Simulation summary

LAK on r2SCAN geometries predicts that an O vacancy holding one H (charge 0; as H on metal; the missing O was bonded to 1 In, 1 Ga and 1 Zn; nearest metals In at 2.0 Å, Zn at 2.2 Å, Ga at 2.4 Å, Zn at 3.1 Å and Zn at 3.2 Å) in amorphous In-Ga-Zn-O (In:Ga:Zn = 1:1:2) (remark: not checked against measurements; a learned potential made the glass; it may ionize in a larger cell; this form is never the stable one in HSE06) has an rms width of the whole ESR spectrum from In, Ga and H hyperfine coupling of 222.3 mT, a standard deviation of the full EPR spectrum due to In, Ga and H hyperfine splittings excluding the largest-contributing nucleus of 151.7 mT and a spin delocalization (participation ratio, fraction of the ~160-atom cell) of 0.032. rev-vdW-DF2//r2SCAN+rVV10 gives the reaction SbH3(g) → SbH2* + H* (dissociative adsorption; SbH2 goes to the In atom and H to the As atom) at two bonded surface atoms (bare In and bare As) on bare InAs(110) (surface supercell of 1.57 nm²) (remark: r2SCAN+rVV10 missed its lab check on barriers) a surface reaction barrier from the adsorbed reactant, E$_{act}$ of 0.93 eV, a ΔE‡ measured from the infinitely separated reactants of 0.46 eV and a reverse barrier height E$_{b}$,rev of 0.93 eV. BEEF-vdW on rev-vdW-DF2 geometries gives an ordered monolayer of the thiol C6H6S (R-SH → RS* + H*, R = phenyl, H* on a surface anion) on unfunctionalized MgO(100) (3.79 molecules/nm², 2 per cell) (remark: not checked against measurements; protons moved, so the layer isn't quite the equation's product) a grafting energy per molecule from the vapour onto the ungrafted surface (favourable when negative) of -0.57 eV. r2SCAN molecular dynamics gives one impact of a neutral 50 eV Ar atom on initially bare Si(100), with buckled dimers (p(2×2)), after adding 13.5 F per nm² (incident along the normal, aimed at a point 0.1 Å from the middle of the widest gap between the top atoms, on a line that passes 1.44 Å from F 0.5 Å below the top and 0.89 Å from Si 3.5 Å below the top, slab at 0 K, depths below the host's highest atom, negative above it) (remark: the slab is thin for this impact; one trajectory, not a mean) a projectile depth at 26.8 fs of 0.88 angstrom, a projectile depth at 31.4 fs of 1.51 angstrom, a projectile depth at 39 fs of 2.35 angstrom, a projectile depth at 95.3 fs of 3.22 angstrom, a projectile depth at 221.3 fs of 4.34 angstrom and a projectile depth at 347.3 fs of 4.16 angstrom. r2SCAN ΔSCF predicts that the Si–Hf complex (Si$_{La}$–Hf$_{La}$) in hexagonal La$_{2}$O$_{3}$ (charge +2, atom: Si with 4 O at 1.63 to 1.68 Å, part of the defect) (remark: such values missed their lab check; the frozen core may make Si's shifts 10 to 20% too large) has a ΔE$_{B}$(Si 2p) relative to Si_La (q = +1) of 0.04 eV, an initial-state contribution to the Si 2p core-level shift relative to substitutional Si on the La site in charge state +1 of 0.04 eV and a final-state component of the Si 2p CLS (vs. Si_La with q = +1) of 0.00 eV. r2SCAN+rVV10 predicts that the band of the bend of OH bonded to two Al and Hf (the lower in wavenumber of 2 such; 2 modes per cell) at the reacting site before the step O-H* + O-Hf(OH)3* → (O)2Hf(OH)2* + H2O (earlier: HfCl4 binds at O-H and loses Cl as HCl, then H2O replaces the grafted group's Cl with OH, releasing HCl (three times)) on hydroxylated α-Al2O3(0001), with 15.3 bridging OH per nm² (1.4 nm² cell) (remark: such values missed their lab check in r2SCAN+rVV10; less sure, as it couples to atoms that were held) has an ω$_{harm}$ (intensity-weighted mean) of 866 cm-1 and a ν̃_harm with H replaced by ²H of 686 cm-1. LAK on r2SCAN geometries predicts that an O atom (bonded to 1 In, 2 Ga and 1 Zn; 2.77 Å from the defect) at interstitial H (charge -1; as H on metal; nearest metals Ga at 1.6 Å, Ga at 1.8 Å, Zn at 2.8 Å, Ga at 3.1 Å and In at 3.2 Å) in amorphous In-Ga-Zn oxide (In:Ga:Zn = 1:4:1) (remark: such values missed their lab check; a learned potential made the glass; usually not the lowest form at this charge; the sign means little, as η is near 1) has a ¹⁷O NMR quadrupolar coupling parameter C_Q of 1.86 MHz. HISS predicts that V_O near the GeO$_{2}$/Ge(110) interface (site in the amorphous GeO$_{2}$ film, 3.3 Å off interface 1, CN = 2 (Ge)) (remark: one site in one model; shallow levels aren't counted) has a charge state of lowest formation energy over the whole Ge band gap of 0.00 e.